Simulation summary

Within r²SCAN, intermetallic LiSrPd (space group #129) is found to have an enthalpy of formation of -0.42 eV per atom. Within r²SCAN, Ca2Rh4SnSb3 (space group P-4m2) is found to have an ε′(633 nm) of -5.1 and an ε2 at 633 nm of 11.